Task: estimate the r2SCAN+rVV10 result for the band of the N-C stretch of CH2 bonded to C and N (mixed with the Si-N stretch of N bonded to two C and two Si; the 2nd highest in wavenumber of 3 such; one mode per cell) at the reacting site after the step Hf(NEtMe)4 → Hf(NEtMe)3* + NEtMe* on bare α-quartz SiO2(0001), closed by siloxane bridges (1.4 nm² cell) (remark: the product may have lower forms; less sure, as it couples to atoms that were held).
Answer: weight of the assigned motion in the band 32 %

Q: What does r2SCAN+rVV10 give for the band of the Si-Si stretch of SiH2 bonded to C and Si (mixed with the motion of the slab's own bonds; one mode per cell) at the reacting site after the step SiH3CH3(g) → SiH2CH3* + H* (at an adatom and the nearest rest atom (bare Si and bare Si)) on clean Si(111)-2×2 with adatoms (1.5 nm² cell) (remark: the product may have lower forms)?
A: The weight of the assigned motion in the band is 79 %.

Q: What does r2SCAN+rVV10 give for the band of the rock of CH2 bonded to C and N (mixed with the rock of CH3 bonded to C; the lower in wavenumber of 2 such; one mode per cell) at the reacting site after the step N-Hf(NH2)(NEtMe)2* + NH3 → N-Hf(NH2)2(NEtMe)* + HNEtMe (earlier: Hf(NEtMe)4 binds at N-H and loses NEtMe as HNEtMe, then NH3 replaces the grafted group's NEtMe with NH2, releasing HNEtMe) on (0001)-oriented β-Si3N4 with 6.0 NH2 and 6.0 NH surface species per nm² (1.5 nm² per periodic cell) (remark: the product may have lower forms)?
A: The weight of the assigned motion in the band is 41 %.